Cu1 Fe1 N1 Ni2 in P4/mmm, No. 123 was studied in r2SCAN meta-GGA, where its density of states within about 0.4 eV of the Fermi level equals 0.785 states/eV per atom, its spin polarisation near the Fermi level equals -48.62 %, its highest zone-centre vibration of the computed cell equals 670.8 cm⁻¹ and its largest spin moment on one atom equals 2.695 μB.
hexagonal VB₂ was studied in r²SCAN+rVV10, where its density of states within about 0.4 eV of the Fermi level equals 0.369 states/eV per atom.